First-principles data

Compound & Symmetry & Case & Functional & Remark & Result \\
\hline
orthorhombic NiGe & Pnma & (100) surface, 10.6 Å film & DFT-PBEsol & - & mean density of states in a window of roughly ±0.2 eV centred on E$_F$ 0.452 states/eV per atom \\
Sb$_4$As$_3$Br$_3$ & C2/m, No. 12 & freestanding sheet, 2-layer-thick film & PBE+D3(BJ) & - & mean density of states in a window of roughly ±0.2 eV centred on E$_F$ 0.131 states/eV per atom \\
WGeSi(010) surface & Cmcm, No. 63 & 4.0-Å-thick slab & DFT-PBE & - & mean density of states in a window of roughly ±0.2 eV centred on E$_F$ 0.424 states/eV per atom \\
calcium diantimonide (CaSb$_2$) & P2$_1$/m, No. 11 & (010) face, 8.6-Å-thick slab & DFT-r2SCAN & doubtful & mean density of states in a window of roughly ±0.2 eV centred on E$_F$ 0.449 states/eV per atom \\
SnIn(010) surface & C2/m, No. 12 & 5.7-Å-thick slab & AM05 & doubtful: the average over energy may be far from the value at the Fermi level itself, and can even change the other way & mean density of states in a window of roughly ±0.2 eV centred on E$_F$ 0.398 states/eV per atom \\
rocksalt aluminum arsenide(110) surface & Fm$\bar{3}$m, No. 225 & 13.0-Å-thick slab & DFT-PBE & doubtful & mean density of states in a window of roughly ±0.2 eV centred on E$_F$ 0.298 states/eV per atom \\
platinum (Pt) & Fm$\bar{3}$m, No. 225 & (110) face, 4.2-Å-thick slab & DFT-PBE & - & mean density of states in a window of roughly ±0.2 eV centred on E$_F$ 2.530 states/eV per atom \\
FePd & R-3m & (11-20) surface, 5.4 Å film & DFT-PBEsol & - & mean density of states in a window of roughly ±0.2 eV centred on E$_F$ 0.885 states/eV per atom; spin polarisation of the electronic states near the Fermi level -67.45 % \\
Li2MgTl & Fm-3m & - & DFT-PBEsol & - & mean density of states in a window of roughly ±0.2 eV centred on E$_F$ 0.304 states/eV per atom; avg. Fermi velocity v$_F$ 10.16 10⁵ m/s \\
CdPtHf$_4$ & - & thin (100)-oriented layer, ~12 Å slab cut parallel to {001} of the tetragonal parent structure, with Zr occupying the outermost Hf sites & DFT-r2SCAN & - & mean density of states in a window of roughly ±0.2 eV centred on E$_F$ 1.172 states/eV per atom \\
bcc tantalum & - & - & WC & - & mean density of states in a window of roughly ±0.2 eV centred on E$_F$ 1.311 states/eV per atom; avg. Fermi velocity v$_F$ 6.152 10⁵ m/s \\
Pt2Mo-type Ni$_2$V(010) surface & Immm, No. 71 & 3.5-Å-thick slab & DFT-PBEsol & - & mean density of states in a window of roughly ±0.2 eV centred on E$_F$ 2.194 states/eV per atom \\
C54 titanium disilicide(100) surface & - & 4.8-Å-thick slab & DFT-PBEsol & - & mean density of states in a window of roughly ±0.2 eV centred on E$_F$ 0.626 states/eV per atom \\
WNbSi$_4$ & Cmmm, No. 65 & - & DFT-r2SCAN & - & mean density of states in a window of roughly ±0.2 eV centred on E$_F$ 0.238 states/eV per atom \\
TaWSi4 & Cmmm & (100) surface, 4.6 Å film & DFT-PBEsol & - & mean density of states in a window of roughly ±0.2 eV centred on E$_F$ 0.830 states/eV per atom \\
Al$_2$Ga & - & thin (001)-oriented layer, ~9 Å thick ({111} of the parent cubic lattice) & DFT-PBE & - & mean density of states in a window of roughly ±0.2 eV centred on E$_F$ 0.442 states/eV per atom \\